Calculated properties

1. bare (100) face of W, one impact of a neutral 25 eV He atom, θ = 0°, trajectory passing 1.16 Å from one outermost W and 1.63 Å from a second outermost W, substrate at 0 K: r²SCAN molecular dynamics (remark: one trajectory, not a mean) He projectile depth at deepest penetration (from the topmost host atom, positive downward) 8.50 angstrom, distance of closest approach between the projectile and any W atom 1.04 angstrom, maximum recoil energy Er,max of W slab atoms 1.71 eV